* hexagonal gallium mononitride, Ga-site Be (Be_{Ga}), charge -1, atom: N with 1 Be at 1.83 Å and 3 Ga at 1.93 Å, 1.8 Å from the defect: r2SCAN ground-state Bader charge of N -1.73 e, shift in the QTAIM atomic charge of N from its value in the defect-free crystal -0.12 e
* beta-Si3N4 (space group P63/m), interstitial Pt, charge 0: r2SCAN mean Bader charge per atom for 3 N atoms lying 2.4 Å from the defect center -2.24 e, mean Bader charge per atom for 3 Si atoms lying 2.7 Å from the defect center 3.05 e, mean Bader charge per atom for 6 N atoms lying 2.9 Å from the defect center -2.30 e, mean Bader charge per atom for 4 Si atoms lying 3.1 Å from the defect center 3.08 e
* α-cristobalite SiO2(101) surface with 4.9 single silanol groups per nm², N atom (in C4H12N2Sn; bonded to 2 C and Sn) of the adsorbed product of the step O-Sn(NMe2)3* + H → O-Sn(NMe2)2* + HNMe2 (earlier: Sn(NMe2)4 binds at O-H and loses NMe2 as HNMe2), at a coverage of 0.61/nm²: r²SCAN on r²SCAN+rVV10 geometries (remark: the product may have lower forms) ground-state Bader charge of N -1.12 e, Bader charge on core-ionised N, counting the hole's positive charge -1.19 e, N atomic spin moment (ground state) 0.35 μ_B, μ_spin(N) with the core hole 0.03 μ_B, screening electrons gained by the adsorbate with the core hole (Bader count, which overstates charge transfer) 0.17
* wurtzite aluminium nitride (space group P63mc), N vacancy defect (Vac_{N}), charge -1, atom: N with 4 Al at 1.84 to 1.90 Å, 3.3 Å from the defect: r2SCAN (remark: the ground state's spin is unsure; leaves out electrons in basins with no nucleus) ground-state Bader charge of N -2.43 e, shift in the QTAIM atomic charge of N from its value in the defect-free crystal -0.03 e
* bare MgO(100) surface, N atom (bonded to 2 C and Hf, and to Mg of the surface; N-C 1.46 Å, N-Hf 2.07 Å, N-surface Mg 2.42 Å) of intact adsorbed Hf(NMe2)4, at a coverage of 0.71/nm²: r²SCAN on r²SCAN+rVV10 geometries ground-state Bader charge of N -1.32 e, Bader charge on core-ionised N, counting the hole's positive charge -1.21 e, screening electrons gained by the adsorbate with the core hole (Bader count, which overstates charge transfer) 0.14
* gaseous bis(tert-butylimido)bis(dimethylamido)molybdenum (Mo(NtBu)2(NMe2)2), N atom (bonded to C and Mo; one of 2 alike), free molecule: r²SCAN on r²SCAN+rVV10 geometries ground-state Bader charge of N -1.17 e, Bader charge on core-ionised N, counting the hole's positive charge -1.09 e
* monoclinic HfO2(-111) hydroxylated to 2.3 bridged and 2.3 terminal OH groups/nm², N atom (in C6H17HfN2O; bonded to 2 C and Hf) of the adsorbed product of the step O-Hf(NEtMe)3* + H2O → O-Hf(NEtMe)2(OH)* + HNEtMe (earlier: Hf(NEtMe)4 binds at O-H and loses NEtMe as HNEtMe), at a coverage of 0.76/nm²: r²SCAN on r²SCAN+rVV10 geometries (remark: the product may have lower forms) ground-state Bader charge of N -1.32 e, Bader charge on core-ionised N, counting the hole's positive charge -1.21 e, screening electrons gained by the adsorbate with the core hole (Bader count, which overstates charge transfer) 0.20
* clean monoclinic ZrO2(-111) slab, N atom (in C6H18N3Zr; bonded to 2 C and Zr) of reacted Zr(NMe2)4 (split into C6H18N3Zr (on O and Zr) and C2H6N (on Zr)), at a coverage of 0.75/nm²: r²SCAN on r²SCAN+rVV10 geometries (remark: other products may be lower) ground-state Bader charge of N -1.30 e, Bader charge on core-ionised N, counting the hole's positive charge -1.21 e, screening electrons gained by the adsorbate with the core hole (Bader count, which overstates charge transfer) 0.25
* a-HfO2 and a-SiO2 between two TiN(001) electrodes (+1.7 O/nm²), added N atom (bonded to 1 Ti at 1.88 Å and 2 Hf at 2.10 to 2.12 Å; 2.1 Å into the amorphous HfO2 from the electrode's outer plane) at interstitial N (2.1 Å into the amorphous HfO2 from the electrode's outer plane) in a stack: r2SCAN (remark: one small model of the interface; includes a wider rearrangement of the stack) ground-state Bader charge of N -1.62 e, electron accumulation on the atom upon its core ionization, counted over bands within approx. 1 eV of the Fermi level 0.00
* gaseous (tert-butylimido)tris(diethylamido)niobium (Nb(NtBu)(NEt2)3), N atom (bonded to 2 C and Nb; one of 3 alike), free molecule: r²SCAN on r²SCAN+rVV10 geometries ground-state Bader charge of N -1.26 e, Bader charge on core-ionised N, counting the hole's positive charge -1.19 e, peak-to-peak variation of the initial-state nitrogen 1s shift among like atoms 0.27 eV
* bare Co(0001) slab, N atom (bonded to 2 C and Si, and to Co of the surface; one of 2 alike) of intact adsorbed SiMe2(NMe2)2, at a coverage of 1.19/nm²: r²SCAN on r²SCAN+rVV10 geometries (remark: the hole is probably overscreened in this small cell) Bader charge on core-ionised N, counting the hole's positive charge -1.31 e, screening electrons gained by the adsorbate with the core hole (Bader count, which overstates charge transfer) 0.44
* titanium disilicide (space group Fddd), nitrogen on the silicon sublattice at the (001) stacking fault, R = 1/4[110], b < a < c setting: r2SCAN Q_Bader(N), site nearest the fault plane -1.62 e, nearest-neighbor distance of N on the site nearest the fault plane 1.903 Å, QTAIM charge of N at a site remote from the fault -1.84 e, N nearest-neighbour distance far from the fault plane 1.934 Å, relaxation volume Ω_rel in the bulk-like region distant from the fault -4.2 Å³
* (0001) face of wurtzite-structure ZnO after hydroxylation, carrying 5.6 OH bridges per nm², N atom (in C6H18N3Sn; bonded to 2 C and Sn) of the adsorbed product of the step O-H* + Sn(NMe2)4 → O-Sn(NMe2)3* + HNMe2, at a coverage of 0.92/nm²: r²SCAN on r²SCAN+rVV10 geometries (remark: the slab has an unscreened polarization field; the product may have lower forms) ground-state Bader charge of N -1.33 e, Bader charge on core-ionised N, counting the hole's positive charge -1.21 e, screening electrons gained by the adsorbate with the core hole (Bader count, which overstates charge transfer) 0.23
* Si(100)(2×1) with 0.5 ML NH2 and 0.5 ML H paired on each dimer, with NH2 confined to one side of the row, surface N atom (bonded to 2 H and Si, and to Si of the adsorbate; donating an H bond to N; level with the adsorbate-free surface's top heavy atom) beside intact adsorbed SiH2Cl2, at a coverage of 0.85/nm²: r²SCAN on r²SCAN+rVV10 geometries (remark: at best metastable, as a reacted form is lower) ground-state Bader charge of N -1.70 e, Bader charge on core-ionised N, counting the hole's positive charge -1.47 e
* orthorhombic Hf0.5Zr0.5O2 between TiN(111) electrodes with 5.6 more O per nm², N atom (bonded to 5 Ti at 2.00 to 2.15 Å; 2.1 Å from the defect's centre; 1.1 Å into the electrode from the electrode's outer plane that the polarization points towards) (the higher in binding energy of 2 such) at a Ti vacancy (in the electrode's outer plane that the polarization points towards) in a stack: r2SCAN (remark: one small model of the interface; the oxide has a head-to-head domain wall) ground-state Bader charge of N -1.72 e
* bixbyite diindium trioxide, pair made of In-site Si and O-site N (Si_{In}–N_{O}), charge 0, on the In site with 6 O at 2.13 to 2.23 Å, atom: N with 1 Si at 1.72 Å and 3 In at 2.20 to 2.22 Å, part of the defect: r2SCAN ground-state Bader charge of N -1.83 e
* bare Ru(0001), N atom (in C2H6NSi; bonded to 2 C and Si) of reacted SiH3(NMe2) (split into C2H6NSi (on Ru) and 3 × H (on Ru)), coverage 0.99 per nm²: r²SCAN on r²SCAN+rVV10 geometries (remark: other products may be lower) ground-state Bader charge of N -1.58 e, Bader charge on core-ionised N, counting the hole's positive charge -1.35 e, screening electrons gained by the adsorbate with the core hole (Bader count, which overstates charge transfer) 0.75
* AlSb (space group F-43m), N on Sb's site at the intrinsic stacking fault on (111), charge 0: r²SCAN (VASP) Q_Bader(N), site nearest the fault plane -2.4 e, minimum N–Al separation for the site nearest the fault plane 2.041 Å, N off-site displacement (site nearest the fault plane) 0.01 Å, QTAIM charge of N at a site remote from the fault -2.4 e, minimum N–Al distance far from the fault plane 2.037 Å, off-center displacement of N far from the fault 0.00 Å
* amorphous Al2O3 with a surface OH density of 7.2 nm⁻², N atom (in C12H31N4W; bonded to 2 C and W; accepting an H bond from O) of reacted W(NtBu)2(NMe2)2 (turned into C12H31N4W (with H from the slab, on O)), at a coverage of 0.45/nm²: r²SCAN on r²SCAN+rVV10 geometries (remark: one small patch, and a learned potential made the glass; the surface is metastable, as it has a lower form; other products may be lower) ground-state Bader charge of N -1.24 e, Bader charge on core-ionised N, counting the hole's positive charge -1.18 e, screening electrons gained by the adsorbate with the core hole (Bader count, which overstates charge transfer) 0.11
* bare TiN(100) surface, N atom (in C6H18HfN3; bonded to 2 C and Hf, and to Ti of the surface; one of 2 alike) of the adsorbed product of the step Hf(NMe2)4 → Hf(NMe2)3* + NMe2*, at a coverage of 0.86/nm²: r²SCAN on r²SCAN+rVV10 geometries (remark: the program warned about the relaxation's electronic state; the product may have lower forms; the hole is probably overscreened in this small cell) Bader charge on core-ionised N, counting the hole's positive charge -1.22 e, screening electrons gained by the adsorbate with the core hole (Bader count, which overstates charge transfer) 0.64
* gaseous tris(dimethylamido)aluminium dimer ([Al(NMe2)3]2), N atom (bonded to 2 C and Al; one of 4 alike), isolated molecule: r²SCAN on r²SCAN+rVV10 geometries ground-state Bader charge of N -1.50 e, Bader charge on core-ionised N, counting the hole's positive charge -1.29 e, peak-to-peak variation of the initial-state nitrogen 1s shift among like atoms 0.17 eV
* pristine am-InGaZnO4 surface, N atom (bonded to 2 H and N, and to Zn of the surface; donating an H bond to O; one of 2 alike) of intact adsorbed N2H4, at a coverage of 0.86/nm²: r²SCAN on r²SCAN+rVV10 geometries (remark: one small patch, and a learned potential made the glass) ground-state Bader charge of N -0.87 e, Bader charge on core-ionised N, counting the hole's positive charge -0.95 e, screening electrons gained by the adsorbate with the core hole (Bader count, which overstates charge transfer) 0.27, peak-to-peak variation of the initial-state nitrogen 1s shift among like atoms 0.20 eV
* hexagonal lanthanum sesquioxide, pair made of an O vacancy defect and O-site N (Vac_{O}–N_{O}), charge -1, on the O site with 6 La at 2.73 Å and the O site with 4 La at 2.37 to 2.45 Å, atom: N with 4 La at 2.33 to 2.39 Å and 3 O at 2.97 Å, part of the defect: r2SCAN (remark: leaves out electrons in basins with no nucleus) ground-state Bader charge of N -1.71 e
* TiN(001)/a-SiO2/TiN(001) stack with 1.7 extra O atoms per nm², N atom (bonded to 1 Si at 1.71 Å and 5 Ti at 2.19 to 2.68 Å; 0.5 Å outside the electrode's outer plane) in a stack: r2SCAN (remark: one small model of the interface) ground-state Bader charge of N -2.11 e
* hafnium(IV) silicate (space group I41/amd), pair made of H in an interstitial position and O-site N (H_{i}–N_{O}), charge 0, atom: N with 1 H at 1.03 Å, 1 Si at 1.70 Å and 2 Hf at 2.17 to 2.29 Å, part of the defect: r2SCAN ground-state Bader charge of N -1.79 e
* sinoite (disilicon dinitride oxide), pair made of H in an interstitial position and N-site C (H_{i}–C_{N}), charge 0, atom: N with 3 Si at 1.73 to 1.74 Å, 2.7 Å from the defect: r2SCAN ground-state Bader charge of N -2.31 e, shift in the QTAIM atomic charge of N from its value in the defect-free crystal 0.00 e
* rhodium monosilicide (space group Pnma), N interstitial migration, at the highest-energy transition state for diffusion along [010], N coordinated by 2 Si: r2SCAN partial charge on nitrogen from Bader analysis -1.96 e, V_Bader(N) 10.9 Å³
* an extra N atom in amorphous TiSi, in one cell, at the most stable site, with nearby atoms Si 1.85, Ti 2.08, Ti 2.09, Ti 2.10, Ti 2.14, Ti 2.16 Å away: r2SCAN (remark: a learned potential made the glass) AIM charge of N -2.02 e, approximate partial volume of N 1.5 Å³, displacement of the most displaced host atom (Ti) 0.36 Å
* bare Rh(111) slab, N atom (in C4H12N2Si; bonded to 2 C and Si) of reacted SiH2(NMe2)2 (split into C4H12N2Si (on Rh) and 2 × H (on Rh)), at a coverage of 1.01/nm²: r²SCAN on r²SCAN+rVV10 geometries (remark: other products may be lower) ground-state Bader charge of N -1.55 e, Bader charge on core-ionised N, counting the hole's positive charge -1.33 e, screening electrons gained by the adsorbate with the core hole (Bader count, which overstates charge transfer) 0.76
* h-BN (space group P63/mmc), N on B's site, at the measured lattice, charge 0, atom: N with 3 B at 1.44 Å, 3.0 Å from the defect: r2SCAN ground-state Bader charge of N -2.21 e, shift in the QTAIM atomic charge of N from its value in the defect-free crystal 0.01 e
* bare cubic TaN(100), distorted, surface N atom (bonded to 4 Ta, and to B of the adsorbate; 0.2 Å above the adsorbate-free surface's top heavy atom) beside reacted B2H6 (rearranged), coverage 0.65 per nm²: r²SCAN on r²SCAN+rVV10 geometries (remark: the thin slab distorts; the surface is metastable, as it has a lower form; other products may be lower) ground-state Bader charge of N -1.84 e, Bader charge on core-ionised N, counting the hole's positive charge -1.53 e
* TiN(001)/a-ZrO2/TiN(001) MIM structure, N atom (bonded to 6 Ti at 2.11 to 2.13 Å; 4.2 Å into the electrode from the electrode's outer plane) in a stack: r2SCAN (remark: one small model of the interface; the stack has a lower, rebuilt form) ground-state Bader charge of N -1.83 e